First-principles data

| crystal | symmetry | theory | incompressibility [GPa] |
|---|---|---|---|
| MgCd2ZnS3Te | Pm | DFT-LDA | 65 |
| monoclinic Ag₃Zn₂F₈ | C2/m | DFT (PBEsol) | 28 |
| monoclinic Co₃AgCu₂ | Pm | DFT (PBEsol) | 177 |
| trigonal MgCd₃STe₃ | P3m1 | DFT (PBEsol) | 42 |